Calculated properties

formula  case  functional  length of the shortest zirconium–oxygen bond [Å]  d$_{max}$(Zr–O) [Å]  d(Zr–H) [Å]
clean m-ZrO$_2$(-111)  surface Zr atom (bonded to 6 O and H; 0.9 Å below the adsorbate-free surface's top heavy atom) beside intact adsorbed SiH2(NEt2)2, 0.75 nm⁻² coverage  r2SCAN+rVV10  2.01  2.30  2.12